PBEsol (partly with r²SCAN force constants) + T-matrix and Boltzmann transport gives Re on C's site in 4H-SiC (space group P63mc) (4H polytype, quasi-cubic (k) C site, charge +3, Re relaxed off the site, no free-carrier scattering, 1e20 defects/cm³, averaged over directions) (remark: the same calculation in r2SCAN missed its lab check on dopants that give free carriers; from a small supercell, whose images affect the defect strongly) a lattice thermal conductivity at 300 K (with only the defect's mass change) of 126 W/(m K).
PBEsol (partly with r²SCAN force constants) + T-matrix and Boltzmann transport gives a substitutional silver impurity at the aluminum site in AlN (orientation-averaged, defect charge +1, spin moment 3 μ_B, concentration 1·10²⁰ cm⁻³, neglecting scattering by free electrons and holes) (remark: the same calculation in r2SCAN missed its lab check on dopants that give free carriers; leaves out scattering by the defect's spin or reorientation; from a small supercell, whose images affect the defect strongly) a lattice thermal conductivity at 300 K (with only the defect's mass change) of 136 W/(m K).
PBEsol (partly with r²SCAN force constants) + T-matrix and Boltzmann transport gives Ir on In's site in ZnInGaO4 (space group R3m) (ordered model, neutral, 1e20 defects/cm³, averaged over directions) (remark: the same calculation in r2SCAN missed its lab check; the real, disordered material conducts heat much less well) a lattice thermal conductivity at 300 K (free paths limited by boundaries to 20 nm) of 5.24 W/(m K), a lattice thermal conductivity at 300 K (free paths limited by boundaries to 100 nm) of 9.25 W/(m K) and a lattice thermal conductivity at 300 K (free paths limited by boundaries to 1000 nm) of 15.4 W/(m K).
HSE06 (partly with r²SCAN force constants) + T-matrix and Boltzmann transport gives iron at an interstitial site in C (space group Fd3̄m, cubic) (+2 charge state, 1 × 10²⁰ defects per cm³, excluding phonon scattering by free carriers) (remark: the same calculation in r2SCAN missed its lab check on dopants that give free carriers; from a small supercell, whose images affect the defect strongly) a lattice thermal conductivity at 300 K (with only the defect's force-constant change, as if it had no mass) of 389 W/(m K).
PBEsol (partly with r²SCAN force constants) + T-matrix and Boltzmann transport gives a substitutional zinc impurity at the gallium site in α-Ga₂O₃ (orientation-averaged, defect charge +1, spin moment 2 μ_B, concentration 1·10²⁰ cm⁻³, neglecting scattering by free electrons and holes) (remark: the same calculation in r2SCAN missed its lab check on dopants that give free carriers; the defect's scattering is probably a little low; leaves out scattering by the defect's spin or reorientation; the change in the bonds probably reaches beyond the atoms calculated; sensitive to a small gap between the defect's levels) a lattice thermal conductivity at 300 K (with only the defect's force-constant change) of 14.1 W/(m K).
PBEsol (partly with r²SCAN force constants) + T-matrix and Boltzmann transport predicts that a substitutional iron impurity at the indium site in bixbyite In₂O₃ (space group Ia3̄, cubic) (S₆ In site, charge state +1, 4 unpaired electrons, phonon scattering by free carriers neglected, 1e20 cm⁻³ defects) (remark: the same calculation in r2SCAN missed its lab check on dopants that give free carriers; leaves out scattering by the defect's spin or reorientation; the change in the bonds probably reaches beyond the atoms calculated) has a lattice thermal conductivity at 300 K (with only the defect's mass change) of 12.5 W/(m K).
PBEsol (partly with r²SCAN force constants) + T-matrix and Boltzmann transport predicts that interstitial Zn in zinc-blende GaSb (space group F-43m) (neutral, 1e20 defects/cm³) (remark: the same calculation in r2SCAN missed its lab check; from a small supercell, whose images affect the defect strongly; the host's gap nearly or wholly closes in this functional) has a lattice thermal conductivity at 300 K (free paths limited by boundaries to 20 nm) of 3.16 W/(m K), a lattice thermal conductivity at 300 K (free paths limited by boundaries to 100 nm) of 5.75 W/(m K) and a lattice thermal conductivity at 300 K (free paths limited by boundaries to 1000 nm) of 9.75 W/(m K).
r²SCAN + T-matrix and Boltzmann transport predicts that a substitutional ruthenium impurity at the aluminum site in zinc-blende AlP (space group F4̄3m, cubic) (+1 charge state, 1 × 10²⁰ defects per cm³, excluding phonon scattering by free carriers) (remark: this method missed its lab check on dopants that give free carriers) has a lattice thermal conductivity at 300 K (with only the defect's mass change) of 50.7 W/(m K).